Calculations on a C dangling bond (backed by three Si, a C adatom over a second-layer C) with added F near the interface of nitrided SiO2 on the polar faces of 4H-SiC (0.4 Å into the amorphous SiO2 from interface 1, the Si face, (0001), of 4H-SiC against nitrided SiO2) with HSE (remark: one site in one model) yield a net spin moment, q = +2 of 0.00 Bohr magnetons, a shortest bond length of the F atom, to C, charge state +2 of 1.383 Å and an IAO-based partial atomic charge on F at total charge +2 of -0.28 e.
Calculations on an O vacancy with 2 N in place of 2 O beside it near the interface of orthorhombic Hf0.5Zr0.5O2(100) on amorphous Al2O3 (0.0 Å into the amorphous Al2O3 from interface 1) with HSE (remark: one site in one model; involves a charge at which two N have bonded as N2 or its anion; the defect moves or rebonds away from this site; its depth differs with its charge) yield a net spin moment, q = +6 of 0.00 Bohr magnetons.
With HSE, we obtain for N substituting for O near the a-HfO<sub>2</sub>/a-InGaZn<sub>4</sub>O<sub>7</sub> interface (6.5 Å into the amorphous InGaZn4O7 from interface 2, at a site bonded to 1 Ga + 1 In + 2 Zn) (remark: one site in one model) a net spin moment, q = +3 of 2 Bohr magnetons, a shortest bond length of the N atom, to O, charge state +3 of 1.238 Å, an IAO-based partial atomic charge on N at total charge +3 of -0.15 e and a Hirshfeld spin population of the most spin-polarized atom, N, charge state +3 of 1.12 Bohr magnetons.
Calculations on an interfacial N dangling bond backed by two Si and one Ga, with H added, in Si<sub>3</sub>N<sub>4</sub> on the polar faces of Al<sub>0.25</sub>Ga<sub>0.75</sub>N (1.4 Å into the amorphous Si3N4 from interface 1, the metal face, (0001), of Al0.25Ga0.75N against Si3N4) with HSE (remark: one site in one model; the defect moves or rebonds away from this site) yield a net spin moment, q = +1 of 1 Bohr magnetons and a Hirshfeld spin population of the most spin-polarized atom, N, charge state +1 of 0.62 Bohr magnetons.
With HSE06+D3(BJ), we obtain for interstitial H near the interface of amorphous Al2O3 on SnO(001) (5.3 Å into the SnO from interface 2, bonded to 1 O at charge +1, bonded to 2 Sn at charge -1) (remark: one site in one model) a net spin moment, q = 0 of 1 Bohr magnetons, a shortest bond length of the H atom, to Sn, charge state 0 of 1.962 Å, an IAO-based partial atomic charge on H at total charge 0 of -0.17 e and a Hirshfeld spin population of the most spin-polarized atom, Sn, charge state 0 of 0.19 Bohr magnetons.
Calculations on an As dangling bond (backed by two Ga and one In) with O in place of the As near the interface of Al2O3 on In0.5Ga0.5As(110) (1.0 Å into the In0.5Ga0.5As from interface 2, the lower (110) face of In0.5Ga0.5As against Al2O3) with HSE (remark: one site in one model; the defect moves or rebonds away from this site) yield a net spin moment, q = -2 of 0.00 Bohr magnetons, a shortest bond length of the O atom, to Al, charge state -2 of 1.825 Å and an IAO-based partial atomic charge on O at total charge -2 of -0.83 e.
Calculations on a Ga vacancy holding 2 added H near the Al<sub>2</sub>O<sub>3</sub>-on-GaN(0001) interface (0.8 Å into the GaN from interface 1, the Ga face, (0001), of GaN against Al2O3) with HSE (remark: one site in one model; a broken-symmetry spin state) yield a net spin moment, q = +1 of 0.00 Bohr magnetons and a Hirshfeld spin population of the most spin-polarized atom, N, charge state +1 of -0.77 Bohr magnetons.
With HSE, we obtain for oxygen vacancy with incorporated nitrogen near the interface between amorphous SiO<sub>2</sub> and the amorphous InGaZnO<sub>4</sub> beneath it (6.3 Å into the amorphous InGaZnO4 from interface 2) (remark: one site in one model) a net spin moment, q = 0 of 1 Bohr magnetons, a shortest bond length of the N atom, to Zn, charge state 0 of 1.970 Å, an IAO-based partial atomic charge on N at total charge 0 of -1.02 e and a Hirshfeld spin population of the most spin-polarized atom, N, charge state 0 of 0.75 Bohr magnetons.
Calculations on interstitial H near the interface of HfO2 on Ge(001) (0.2 Å into the Ge from interface 1, the upper (001) face of Ge against HfO2, bonded to 1 O at charge +1, bonded to 1 O at charge -1) with HSE (remark: one site in one model) yield a net spin moment, q = +1 of 0.00 Bohr magnetons, a shortest bond length of the H atom, to O, charge state +1 of 0.964 Å and an IAO-based partial atomic charge on H at total charge +1 of 0.38 e.
With HSE06+D3(BJ), we obtain for interstitial O near the interface of amorphous HfO2 on monolayer MoS2 (0.2 Å into the monolayer MoS2 from interface 2, bonded to 1 Hf + 1 S at charge 0, bonded to 1 H + 2 Hf at charge -2) (remark: one site in one model) a net spin moment, q = -1 of 1 Bohr magnetons, a shortest bond length of the O atom, to S, charge state -1 of 1.490 Å, an IAO-based partial atomic charge on O at total charge -1 of -0.84 e and a Hirshfeld spin population of the most spin-polarized atom, Mo, charge state -1 of 0.44 Bohr magnetons.
With HSE, we obtain for oxygen vacancy with incorporated hydrogen near the interface between amorphous La<sub>2</sub>O<sub>3</sub> and the amorphous SiO<sub>2</sub> beneath it (1.6 Å into the amorphous SiO2 from interface 1) (remark: one site in one model) a net spin moment, q = -1 of 0.00 Bohr magnetons, a shortest bond length of the H atom, to Si, charge state -1 of 1.471 Å and an IAO-based partial atomic charge on H at total charge -1 of -0.19 e.
With HSE06+D3(BJ), we obtain for W on Hf's site near the interface of amorphous HfO2 on monolayer WSe2 (2.7 Å into the amorphous HfO2 from interface 1, at a site bonded to 7 O) (remark: one site in one model) a net spin moment, q = +2 of 0.00 Bohr magnetons, a shortest bond length of the W atom, to O, charge state +2 of 1.785 Å and an IAO-based partial atomic charge on W at total charge +2 of 2.04 e.